Simulation summary

GFN1-xTB (tight binding) predicts that TaW₃Se₈ (#44) (ε = +1.5% along [100], all other strain components zero) has a computed E_g of 0.00 eV.